Computed values

Ge5SiN8 (#166), +1.5% biaxial strain in the (0001) plane
functional: PW91
calculated Eg: 1.78 eV

2H-aluminum phosphide
functional: PBE0@PBE
calculated Eg: 3.34 eV
experiment: AlP (phase not stated): band gap 2.5 eV (at 0 or 4 K)

InAl2Sb3 (#156)
functional: PBE
calculated Eg: 0.44 eV

gallium arsenide, -3% biaxial strain in the (001) plane, other dimensions held
functional: PBEsol
calculated Eg: 0.82 eV
experiment: unstrained GaAs (zincblende, F-43m): band gap 1.4 eV